SrCuNiF$_{6}$ (C2), (100)-oriented surface, 10.8 Å film
functional: r2SCAN+rVV10
largest spin moment on one atom: 1.751 μB